| Crystal | Space group | Theory | N(EF) [per eV per atom] |
|---|---|---|---|
| La5Rh2Ge5 | C2/m | DFT (r2SCAN) | 0.48 |